Formula; Symmetry; Method; Remark; Formation enthalpy [eV per atom]
Ba2SH2; I4/mmm; r2SCAN; -; -1.29
InSnAs; I4mm; r2SCAN; -; 0.13
GaScAl2N4; I-4m2; r2SCAN; -; -1.25
La2Y4Li5Cu; I4/mmm; SevenNet-l3i5 (machine-learned potential); -; 0.12
BaGa2Te4; Cccm; AM05; -; -0.81
PbCdTe2; C2/m; r2SCAN; -; -0.44
Y2ZnAl; P4/mmm; HSE06; doubtful: it includes the strain energy of another functional's geometry; -0.46
GaSeTe; P1; r2SCAN; -; -0.34
ZrSnPt2Se8; C2/m; rev-vdW-DF2; -; -0.59
MnCoPtNi; Pmmm; PET-OMat-S (machine-learned potential); -; -0.17
Sc4BiS3; Pmmm; MACE-MPA-0 (machine-learned potential); -; -1.46
Fe7Pt; P4/mmm; PBEsol; -; -0.02
Be3CdHg3S7; R3m; PET-OMAD-S (machine-learned potential); -; -0.52
ReMo2S3Se3; P3m1; SCAN; doubtful: it includes the strain energy of another functional's geometry; -0.59
Hf2ZrPd4Ge2Si2; Immm; PET-OMat-S (machine-learned potential); -; -0.82
VMo2SiN2; P4mm; PET-OMat-S (machine-learned potential); -; -0.28